DFT results

At the rev-vdW-DF2 level, atomic S on the N-terminated ε-TaN(10-11) surface (S coverage 1.2 atoms/nm², lowest-energy site) shows a frequency ν of the softest of the three localized S modes with the host held fixed of 133 cm⁻¹, a middle of the three vibrational frequencies of S (host atoms fixed) of 186 cm⁻¹ and a highest of the three vibrational frequencies of S (host atoms fixed) of 334 cm⁻¹.